1. C26H32F2S2 (P-1, triclinic): r2SCAN+rVV10 hole mass (along a) 4.3 m_e
2. HoPrH2Br4 (P-6m2, hexagonal): r2SCAN+rVV10 hole mass (in the ab plane) 2.4 m_e, hole mass (along c) 5.5 m_e
3. Rb2YBiTe4 (P2/m): r2SCAN+rVV10 hole mass (along b) 0.44 m_e, hole mass (along a) 1.8 m_e, hole mass (normal to the ab plane) 6.2 m_e
4. BaCrF5 (C2/c): r2SCAN+U hole mass (along a) 17 m_e, hole mass (along b) 28 m_e
5. Fr2PCl5 (I4mm, tetragonal): r2SCAN+rVV10 hole mass (in the ab plane) 2.0 m_e
6. C18H30Ag6N4O18S2 (P-1): r2SCAN+rVV10 hole mass (at 20° from the normal to the bc plane) 1.9 m_e, hole mass (at 11° from c) 4.1 m_e
7. AmLi8O6 (R-3, rhombohedral): r2SCAN hole mass (in the ab plane) 13 m_e, hole mass (along c) 1.3 m_e
8. V3ScBa2O11 (P21/c, monoclinic): r2SCAN hole mass (along b) 2.8 m_e
9. HgCdTe2 (Pbcn): r2SCAN+rVV10 hole mass (along b) 0.77 m_e, hole mass (along a) 0.82 m_e, hole mass (along c) 1.2 m_e
10. CaRb4Br6 (R-3c, rhombohedral): r2SCAN+rVV10 hole mass (in the ab plane) 12 m_e, hole mass (along c) 19 m_e
11. RbHPO3F (P21/c): r2SCAN hole mass (along b) 14 m_e, hole mass (at 18° from c) 20 m_e, hole mass (at 18° from the normal to the bc plane) 38 m_e
12. In3UI2Br6 (C2/m): r2SCAN+U hole mass (at 11° from a) 25 m_e, hole mass (along b) 29 m_e
13. Ti13Mg5O30 (Cm, monoclinic): r2SCAN+U hole mass (at 20° from [101]) 6.1 m_e, hole mass (along b) 21 m_e
14. ScCuSe2 (P2/m, monoclinic): r2SCAN hole mass (along [10−1]) 0.39 m_e, hole mass (at 3° from [101]) 0.51 m_e, hole mass (along b) 1.0 m_e
15. ZnTlLiS2 (I-4m2, tetragonal): r2SCAN hole mass (in the ab plane) 0.58 m_e, hole mass (along c) 0.60 m_e
16. SnPb2S3 (Imm2, orthorhombic): r2SCAN+rVV10 hole mass (along a) 0.12 m_e, hole mass (along b) 0.13 m_e, hole mass (along c) 0.14 m_e
17. NaKRbAs (P-3m1, trigonal): r2SCAN+rVV10 hole mass (in the ab plane) 2.5 m_e, hole mass (along c) 3.8 m_e
18. Na2CsSbS4 (I-42m, tetragonal): r2SCAN+rVV10 hole mass (in the ab plane) 3.0 m_e, hole mass (along c) 4.2 m_e
19. Mn2Y3Sb3O14 (R-3m, rhombohedral): r2SCAN+U hole mass (in the ab plane) 17 m_e, hole mass (along c) 6.1 m_e
20. WBr2Cl2 (C2/m, monoclinic): r2SCAN+U+rVV10 hole mass (at 10° from the normal to the ab plane) 3.1 m_e, hole mass (along b) 6.1 m_e
21. C10H8N6O4Tl2 (P21/c, monoclinic): r2SCAN+rVV10 hole mass (along b) 6.5 m_e, hole mass (at 3° from [10−1]) 20 m_e
22. FeSi4As4 (P1): r2SCAN hole mass (at 16° from [1−10]) 1.3 m_e, hole mass (at 5° from [011]) 2.6 m_e, hole mass (at 25° from [11−1]) 4.0 m_e
23. C6N2Se2S2Cl2 (P21/c, monoclinic): r2SCAN+rVV10 hole mass (along a) 0.38 m_e, hole mass (along b) 1.6 m_e
24. SrSn4Te5 (Immm): r2SCAN+rVV10 hole mass (along b) 0.067 m_e, hole mass (along a) 0.097 m_e, hole mass (along c) 0.22 m_e